- pair of neutral Zn and Kr atoms in vacuum, lowest potential curve found, separated-atom asymptote set to zero: scalar-relativistic Hartree-Fock (remark: not checked against measurements) interaction energy at a separation of 0.6 Å 978.1 eV, interaction energy at a separation of 0.7 Å 559.4 eV, interaction energy at a separation of 0.8 Å 318.3 eV, interaction energy at a separation of 0.9 Å 191.3 eV, interaction energy at a separation of 1 Å 121.0 eV, interaction energy at a separation of 1.1 Å 79.48 eV
- gas-phase formation of Zr(NH₂NH)F₃ and HF from ZrF₄ and N₂H₄ by protonolysis: transition-state theory with Eckart tunneling on ωB97M-V//ωB97X-D3(BJ) (remark: this method missed its lab check on rates) decadic logarithm of the fraction of reactive collisions in the infinite-pressure limit at 100 °C -9.5, decadic logarithm of the fraction of reactive collisions in the infinite-pressure limit at 200 °C -8.4, decadic logarithm of the fraction of reactive collisions in the infinite-pressure limit at 300 °C -7.7, decadic logarithm of the fraction of reactive collisions in the infinite-pressure limit at 400 °C -7.2